We ran PBEsol on Br6 In1 Sn1 Y1 [#149] and found that its hole mass (harmonic mean over directions) is 1.317 m_e, its shear modulus (Hill average) is 4.48 GPa, its Young's modulus (Hill average) is 12.25 GPa, its elastic constant C11 is 27.85 GPa and its elastic constant C12 is 19.59 GPa.